Computed values

According to GGA-PBEsol, Sn2Cd3SSe4 (space group No. 160) (keeping the Sn2Ge3SSe4 lattice) has a lowest q = 0 optical phonon frequency ν_opt (minus sign if imaginary) of 41.36 cm⁻¹.
According to r2SCAN meta-GGA, Sn3Ge8Si (space group No. 156) has a lowest q = 0 optical phonon frequency ν_opt (minus sign if imaginary) of 34.83 cm⁻¹.